DFT results

Bi₂S₃, 2D form, on the lattice of Bi2Se3 by PET-OMat-S (machine-learned potential) (remark: without LO-TO splitting) => top zone-centre optical mode 234 cm-1
Cr₃RuAs₄ (P2/m) by PET-OMat-S (machine-learned potential) (remark: without LO-TO splitting) => top zone-centre optical mode 271 cm-1
Li2RhGa (F-43m), on the lattice of Li2AuGa by DFT (PBE) (remark: without LO-TO splitting) => top zone-centre optical mode 369 cm-1
Pb4MgS4Se (Cm) by PET-OMat-S (machine-learned potential) (remark: without LO-TO splitting) => top zone-centre optical mode 231 cm-1
NaCl-type SnSb by DFT (PBEsol) (remark: without LO-TO splitting) => top zone-centre optical mode 87 cm-1
WMoS₂Se₂ (P6̄m2), +3% biaxial strain in the (0001) plane by vdW-DF (remark: without LO-TO splitting) => top zone-centre optical mode 405 cm-1
Bi5AsSe4Te5 (P3m1) by GFN1-xTB (tight binding) (remark: without LO-TO splitting) => top zone-centre optical mode 223 cm-1
LiAu₃O₂ (R3̄m) by SevenNet-l3i5 (machine-learned potential) (remark: without LO-TO splitting) => top zone-centre optical mode 658 cm-1
InGaS₂ (P6̄m2), +4.5% biaxial strain in the (0001) plane by r²SCAN+rVV10 (remark: without LO-TO splitting) => top zone-centre optical mode 311 cm-1
MoSeTe (P6̄m2), +1.2% biaxial strain in the (0001) plane by DFT-LDA (remark: without LO-TO splitting) => top zone-centre optical mode 331 cm-1
Hf₃ZrN₄ (Pm3̄m) by DFT (PBEsol) (remark: without LO-TO splitting) => top zone-centre optical mode 538 cm-1
Ga₂AlAs₂Sb (Imm2), -2.25% uniaxial strain along [100], other dimensions held by r2SCAN meta-GGA (remark: without LO-TO splitting) => top zone-centre optical mode 372 cm-1
BaPd₂Sb₂ (P4/mmm), on the lattice of BaPd2As2 by r2SCAN meta-GGA (remark: without LO-TO splitting) => top zone-centre optical mode 224 cm-1
InGa₂PBi₂ (I4̄m2) by PET-MAD-S 1.6 (machine-learned potential) (remark: without LO-TO splitting) => top zone-centre optical mode 292 cm-1
beta-PdZn (P4/mmm) by r2SCAN meta-GGA (remark: doubtful; without LO-TO splitting) => top zone-centre optical mode 204 cm-1
Sn₂GeSi (P4̄m2), at 4.5 GPa by DFT (PBEsol) (remark: without LO-TO splitting) => top zone-centre optical mode 362 cm-1
ZrTe₂ (P3̄m1), at 4 GPa by PBE+D3(BJ) (remark: without LO-TO splitting) => top zone-centre optical mode 244 cm-1
BaCaSn₂O₆ (Amm2), on the lattice of BaCaTi2O6 by DFT (PBEsol) (remark: without LO-TO splitting) => top zone-centre optical mode 961 cm-1
BaSnTi₂O₇ (Imma) by rigid-ion Morse (force field) (remark: without LO-TO splitting) => top zone-centre optical mode 1095 cm-1
Zr₂AsN₂ (I4/mmm), at 2 GPa by r2SCAN meta-GGA (remark: without LO-TO splitting) => top zone-centre optical mode 727 cm-1
TiSiO₄ (P6̄m2), +3% uniaxial strain along [1-100] by r2SCAN meta-GGA (remark: without LO-TO splitting) => top zone-centre optical mode 1204 cm-1
SrGaGeH (P3m1) by DFT (PBE) (remark: without LO-TO splitting) => top zone-centre optical mode 1093 cm-1
ZrOs (Pm-3m) by PET-OMat-S (machine-learned potential) (remark: without LO-TO splitting) => top zone-centre optical mode 171 cm-1
PbZnSSe (Pmm2) by PET-MAD-S 1.6 (machine-learned potential) (remark: without LO-TO splitting) => top zone-centre optical mode 249 cm-1